PBE+D3(BJ) run on ReSSe (#187), lattice fixed to that of WSSe finished: mean nearest-neighbor separation = 2.467 Å, mean Re-site bond distance (CN = 6) = 2.467 Å
PBE run on O3TiV (#161), (11-20) biaxial strain, ε∥ = -2.4%, ε⊥ = 0 finished: mean nearest-neighbor separation = 1.969 Å, minimum first-shell coordination distance d_min of O = 1.964 Å, d_max from O to its first coordination shell = 2.087 Å
PBEsol run on CrSe4Ta, sheet, uniaxial Δa/a0 = +1.6% at fixed transverse dimensions, with a the shortest lattice vector finished: mean nearest-neighbor separation = 2.499 Å, thickness t measured between outermost atomic centres = 3.191 Å, minimum first-shell coordination distance d_min of Ta = 2.549 Å, d_max from Ta to its first coordination shell = 2.581 Å
PBEsol run on HfSi4TaTi2 (#47), (001) biaxial strain, ε∥ = +2%, ε⊥ = 0 finished: mean nearest-neighbor separation = 2.636 Å, minimum first-shell coordination distance d_min of Hf = 2.678 Å, d_max from Hf to its first coordination shell = 2.965 Å
rev-vdW-DF2 run on GeS4Sb2 (#160), (0001) biaxial strain, ε∥ = +1.5%, ε⊥ = 0 finished: mean nearest-neighbor separation = 2.677 Å, minimum first-shell coordination distance d_min of Sb = 2.679 Å, d_max from Sb to its first coordination shell = 2.931 Å
PBEsol run on Ge3S2Se4, sheet, lattice fixed to that of Sn3S2Se4 finished: mean nearest-neighbor separation = 2.544 Å, thickness t measured between outermost atomic centres = 2.894 Å, mean Ge-site bond distance (CN = 6) = 2.576 Å
PBE run on GeN2OSi (#8), (001) biaxial strain, ε∥ = +3%, ε⊥ = 0 finished: mean nearest-neighbor separation = 1.751 Å, minimum first-shell coordination distance d_min of Si = 1.683 Å, d_max from Si to its first coordination shell = 1.792 Å
PBE run on LaTe (#194), lattice fixed to that of YTe finished: mean nearest-neighbor separation = 3.102 Å, mean La-site bond distance (CN = 6) = 3.102 Å
PBE run on As, sheet finished: mean nearest-neighbor separation = 2.494 Å, thickness t measured between outermost atomic centres = 2.400 Å, unit-cell edge length a = 3.684 Å, unit-cell parameter b = 4.761 Å, mean As-site bond distance (CN = 3) = 2.503 Å
PBE run on BaZrO3 (Pm-3m), on the lattice of BaMoO3 finished: mean nearest-neighbor separation = 2.205 Å, mean Zr-site bond distance (CN = 6) = 2.036 Å
PBE run on InSbTe3, sheet, in-plane strain: -1.5%, biaxial finished: mean nearest-neighbor separation = 2.963 Å, thickness t measured between outermost atomic centres = 7.365 Å, minimum first-shell coordination distance d_min of Te = 2.921 Å, d_max from Te to its first coordination shell = 3.224 Å
PBEsol run on MgO7Zn6 (#12), uniaxial [010] strain of +2.4%, laterally clamped finished: mean nearest-neighbor separation = 2.127 Å, minimum first-shell coordination distance d_min of Zn = 2.124 Å, d_max from Zn to its first coordination shell = 2.168 Å
PBEsol run on I3In, sheet finished: mean nearest-neighbor separation = 2.914 Å, thickness t measured between outermost atomic centres = 3.395 Å, unit-cell edge length a = 7.249 Å, mean I-site bond distance (CN = 2) = 2.914 Å
PBEsol run on NbTe4W, sheet finished: mean nearest-neighbor separation = 2.728 Å, thickness t measured between outermost atomic centres = 3.833 Å, unit-cell edge length a = 3.536 Å, unit-cell parameter b = 6.128 Å, mean Nb-site bond distance (CN = 6) = 2.778 Å
PBE run on Ga2InP3 (#36), uniaxial [100] strain of +2%, laterally clamped finished: mean nearest-neighbor separation = 2.423 Å, minimum first-shell coordination distance d_min of Ga = 2.386 Å, d_max from Ga to its first coordination shell = 2.435 Å
PBEsol run on NaO2SV (#123), lattice fixed to that of NaTaO2S finished: mean nearest-neighbor separation = 2.224 Å, mean V-site bond distance (CN = 4) = 1.958 Å
PBEsol run on AlN4Sc2Y (#10), uniaxial [010] strain of -4.5%, laterally clamped finished: mean nearest-neighbor separation = 2.154 Å, minimum first-shell coordination distance d_min of Sc = 2.140 Å, d_max from Sc to its first coordination shell = 2.283 Å
PBE run on Ga2InO6Sc (#146), (0001) biaxial strain, ε∥ = +1.5%, ε⊥ = 0 finished: mean nearest-neighbor separation = 2.024 Å, minimum first-shell coordination distance d_min of Sc = 2.089 Å, d_max from Sc to its first coordination shell = 2.240 Å
PBE run on AlCCrTi (#164), (0001) biaxial strain, ε∥ = +2%, ε⊥ = 0 finished: mean nearest-neighbor separation = 2.216 Å, minimum first-shell coordination distance d_min of Cr = 2.011 Å, d_max from Cr to its first coordination shell = 2.011 Å
PBEsol run on Ag3Cd3Sn2 (#25), +1.5% shear, axes [001] and [100] finished: mean nearest-neighbor separation = 2.897 Å, minimum first-shell coordination distance d_min of Sn = 2.996 Å, d_max from Sn to its first coordination shell = 3.463 Å
PBEsol run on Ba2LaNbO6 (#12), (001) biaxial strain, ε∥ = -3%, ε⊥ = 0 finished: mean nearest-neighbor separation = 2.138 Å, minimum first-shell coordination distance d_min of O = 1.971 Å, d_max from O to its first coordination shell = 1.976 Å
PBE run on O2Zr (#137), (110) biaxial strain, ε∥ = +1.5%, ε⊥ = 0 finished: mean nearest-neighbor separation = 2.081 Å, minimum first-shell coordination distance d_min of O = 2.081 Å, d_max from O to its first coordination shell = 2.081 Å
PBEsol run on GeN8Si5 (#6), (100) biaxial strain, ε∥ = -2.4%, ε⊥ = 0 finished: mean nearest-neighbor separation = 1.716 Å, minimum first-shell coordination distance d_min of Ge = 1.768 Å, d_max from Ge to its first coordination shell = 1.812 Å
PBEsol run on AlInPSb (#160), lattice fixed to that of InAlAsSb finished: mean nearest-neighbor separation = 2.525 Å, mean P-site bond distance (CN = 4) = 2.576 Å
PBE run on O3W (#63), -2% uniaxial strain parallel to [100] (remark: doubtful) finished: mean nearest-neighbor separation = 1.811 Å, minimum first-shell coordination distance d_min of O = 1.780 Å
PBEsol run on V3S2Se4, sheet finished: mean nearest-neighbor separation = 2.376 Å, thickness t measured between outermost atomic centres = 3.223 Å, unit-cell edge length a = 3.222 Å, unit-cell parameter b = 16.79 Å, mean V-site bond distance (CN = 6) = 2.422 Å
PBE+D3(BJ) run on Bi2Sb2SeTe5 (#8), uniaxial [010] strain of +4.5%, laterally clamped finished: mean nearest-neighbor separation = 3.008 Å, minimum first-shell coordination distance d_min of Te = 2.963 Å, d_max from Te to its first coordination shell = 3.279 Å
PBE run on O5TiW (#31), (001) biaxial strain, ε∥ = +1.6%, ε⊥ = 0 finished: mean nearest-neighbor separation = 1.806 Å, minimum first-shell coordination distance d_min of O = 1.678 Å, d_max from O to its first coordination shell = 2.035 Å
r2SCAN run on SSe5Sn3, sheet, in-plane strain: +1%, biaxial finished: mean nearest-neighbor separation = 2.680 Å, thickness t measured between outermost atomic centres = 3.164 Å, minimum first-shell coordination distance d_min of Sn = 2.598 Å, d_max from Sn to its first coordination shell = 2.742 Å
r2SCAN run on AsMg2RbSe (#119), lattice fixed to that of RbCd2AsSe finished: mean nearest-neighbor separation = 2.728 Å, mean Mg-site bond distance (CN = 3) = 2.627 Å
PBEsol run on In2N5Sc2Y (#166), uniaxial [1-100] strain of +2%, laterally clamped finished: mean nearest-neighbor separation = 2.308 Å, minimum first-shell coordination distance d_min of Y = 2.356 Å, d_max from Y to its first coordination shell = 2.366 Å
PBEsol run on VFeCl6, sheet finished: mean nearest-neighbor separation = 2.336 Å, thickness t measured between outermost atomic centres = 2.702 Å, unit-cell edge length a = 5.986 Å, mean V-site bond distance (CN = 6) = 2.329 Å